Computed values

When RuAl ALD (thermal, substrate: Al-terminated RuAl(100), pulse 1: RuH₂(PF₃)₄, pulse 2: Al(N(CH₃)₂)3, pulse 3: H₂) (doses: 10 Pa for 2 s then 100 Pa for 10 s then 100 Pa for 10 s, with 5 s purges) is calculated with a mean-field microkinetic model on r²SCAN+rVV10//rev-vdW-DF2 (worse than guessing on published processes) (remark: this model missed its lab check; growth from the precursor alone may be false; no growth of RuAl, with solid AlN favoured; that may be false, as this functional puts deposition too far uphill; the co-reactant alone keeps depositing its own metal; the precursor alone deposits more if its residues can form a compound; not yet steady), the net Al growth per cycle (400 °C) is 0.14 atoms/nm² and the net Ru growth per cycle (400 °C) is 0.0059 atoms/nm².